orthorhombic BaCu₂SnSe₄ (Ama2) / r2SCAN+rVV10 / ¹¹⁹Sn QS: 0.32 mm/s